Computed values

Q: What does GGA-PBEsol give for ordered HgSe0.5Te0.5 (space group P3m1)?
A: The cell volume per atom is 31.8 Å³/atom.

Task: estimate the SevenNet-l3i5 (machine-learned potential) result for Au1 Cu2 (space group P6_3/mmc) (external pressure of 6 GPa).
Answer: cell volume per atom 13.6 Å³/atom

Task: estimate the PET-OMat-S (machine-learned potential) result for ordered MoAs0.75P0.25 (space group C2).
Answer: cell volume per atom 15.9 Å³/atom

Task: estimate the GGA-PBE result for Au2CuSn3 (space group C2/m) (-1% uniaxial strain along [010]).
Answer: cell volume per atom 22.3 Å³/atom